Calculated properties

substrate-free Hf$_{0.5}$Zr$_{0.5}$O$_{2}$ film with a thickness of 8 cation layers, cut parallel to the (010) plane of the polar Pca21 crystal, polar axis c, Hf and Zr in alternate planes, in-plane lattice relaxed, with areas as cut, bare | one-shot HSE06 on r²SCAN+rVV10 orbitals and geometries (remark: not checked against measurements; the k-mesh can miss a band edge) | mean electron affinity χ of the two faces, referenced to the bulk conduction band minimum 2.70 eV